An O vacancy (charge +2; 2.2 Å into the amorphous InGaZn4O7 from the interface; nearest its centre are Zn at 2.4 Å, Zn at 2.4 Å and Zn at 2.5 Å) in a stack of amorphous InGaZn4O7 with an amorphous Al2O3 overlayer was studied in PBEsol on HSE06 geometries (remark: atoms' shifts narrowly missed their lab check; one small model of the interface), where its initial-state contribution to the defect-induced Zn 2p binding-energy shift ΔEB of an individual atom 2.4 Å from the defect center (algebraically lower of 2 distinct shifts at that distance) equals 1.24 eV, its initial-state ΔBE(Zn 2p) due to the defect (single atom, higher ΔBE of 2 site types 2.4 Å from defect center) equals 1.35 eV, its defect-induced Zn 2p core-level binding-energy shift without final-state effects, for an individual atom 2.5 Å from the defect centre equals 1.44 eV, its defect-induced Zn 2p core-level binding-energy shift without final-state effects, for an individual atom 2.6 Å from the defect centre equals 1.34 eV, its defect-induced O 1s core-level binding-energy shift without final-state effects, for an individual atom 2.6 Å from the defect centre equals 1.04 eV and its defect-induced O 1s core-level binding-energy shift without final-state effects, for an individual atom 2.7 Å from the defect centre equals 0.98 eV.